DFT results

| formula | space group | case | method | remark | result |
|---|---|---|---|---|---|
| ZrMo<sub>2</sub> Laves phase | - | neutral zirconium vacancy (V<sub>Zr</sub>), Zr-rich case, periodic cell with 24 atoms | rSCAN | doubtful: it includes the strain energy of another functional's geometry | defect formation energy 5.7 eV |
| wurtzite Si<sub>0.5</sub>Ge<sub>0.5</sub> | - | (10-10) surface plane, H-capped slab of thickness 13.5 Å | DFT (PBEsol) | - | ionization potential 4.3 eV |
| ordered In<sub>0.75</sub>Ga<sub>0.25</sub>Se<sub>0.5</sub>S<sub>0.5</sub> | P3m1 | arsenic-on-sulfur substitution (As<sub>S</sub>) (site 2 of 2), substitution level 1/8 | r2SCAN+rVV10 | doubtful: the moment doesn't fit the electron count, so bands are partly filled on this k-mesh | net spin moment of the cell 0.556 μB; largest spin moment on one atom 0.076 μB |
| KAlMo<sub>2</sub>O<sub>8</sub> | P-3m1 | (10-10) surface plane, 9.7 Å thin film | DFT (r2SCAN) | - | ionization potential 6.5 eV |